When Fe₄Pt₃Pd (#47) is calculated with r2SCAN+SOC, the total magnetic moment per atom is 1.76 μB per atom.
We ran MACE-MPA-0 (machine-learned potential) on Mg2TiPb (P4/mmm) (on the lattice of Mg2TiHg) and found that its C44 is 57.92 GPa, its νH is 0.259, its longitudinal wave velocity of the polycrystalline aggregate is 4.473 km/s, its speed of sound (shear waves, polycrystal) is 2.551 km/s and its θD from elastic constants is 312.8 K.
We ran HSE12 on Ca2LaPt2PdGa3 (Amm2) (at 6 GPa) and found that its calculated VBM–CBM gap is 0.00 eV.
When ZnCoC₄N₄Se₄ (#82) is calculated with PBEsol+DMFT, the largest persistent d-electron local moment in the paramagnet is 2.694 μB and the maximum equal-time d-shell moment is 2.769 μB.
When Ca₃Ga₃Sn₂VO₁₄ (#150) (using the Ca₃Al₃Sn₂VO₁₄ cell parameters) is calculated with PBEsol, the median photon energy hν for optical transitions is 6.579 eV.
When ZnIn4P4Te (R3m) is calculated with SevenNet-0 (machine-learned potential), the arithmetic mean of the Voigt and Reuss shear moduli is 24.87 GPa, the aggregate Young's modulus Y (VRH) is 64.53 GPa, the C11 is 92.02 GPa, the C12 is 37.09 GPa, the C13 is 32.51 GPa and the C33 is 90.04 GPa.
When Ru₃Co₂Rh₃ (#25) ([010], [001] shear strain component = +3%) is calculated with PBEsol, the total magnetic moment per atom is 0.25 μB per atom.
We ran PBEsol on Hf₄Ru₃Zn (#123) and found that its frequency of the lowest Γ-point optical mode (negative values denote imaginary frequencies) is 59.39 1/cm.
We ran vdW-DF on Pb3Ge3Si2 (R3m) and found that its DOS within ~0.2 eV of EF is 0.288 states/eV per atom.
When Mg₂CuGaSe₄ (#82) is calculated with HSE06, the lattice constant a is 5.785 Å, the cell parameter along the c axis is 11.56 Å, the mass density is 4.274 g/cc, the mean nearest-neighbor separation is 2.465 Å, the minimum distance from Mg to its nearest neighbors is 2.562 Å and the d_max from Mg to its first coordination shell is 2.581 Å.
When NaMg₂AlSeS₃ (#8) ((010)-plane biaxial strain: -2%) is calculated with PBEsol, the ΔE vs. the undeformed cell is 2.317 meV atom⁻¹ and the mean in-plane stress σ∥ (positive = tensile) is -0.694 GPa.
We ran r2SCAN+rVV10 on ScPd₂Ga₄ (#166) and found that its DOS within ~0.2 eV of EF is 0.313 states/eV per atom.